First-principles data

With HSE06-D3(BJ)//r2SCAN+rVV10, we obtain for the etch step Cl(g) → Cl (on its neighbour Si), with none of the surface's bonds parted (the first reaction of Cl• near the Si-Si back bond of (*Si)2(*SiCl)SiCl; doped with As; As in place of a subsurface Si, two bonds from the site) on (2×1) Si(100) with Cl on every dimer atom, one each (1.18 nm² surface cell) (remark: this method missed its lab check on barriers; a lower path may exist; another bond may react more easily; semilocal DFT tends to lower or remove radicals' barriers; the etchant has already bound at the start; the saddle may be that of another motion; without the halogen atom's spin-orbit coupling) a transition-state energy vs. reactants at infinite separation of -2.61 eV.
Calculations on the reaction Ge-Ge + HF → Ge-F + H-Ge of one molecule with one Ge-Ge bond in GeSe in the amorphous state (lowest located in a site search for this bond type) with PBE0-D3(BJ) on r2SCAN+rVV10 geometries (remark: barely checked against measurements; a learned potential made the glass; probably about 0.2 eV too low, to judge by coupled cluster on molecules) yield an ETS (vs. free gas + empty glass) of 0.64 eV.